Calculated properties

Within PBEsol, CsKCa2P2 [P4mm] is found to have an effective mass of electrons of 0.29 m_e.
KRb3Mg4Bi4 [I4mm] was studied in r²SCAN, where its effective mass of electrons equals 0.10 m_e.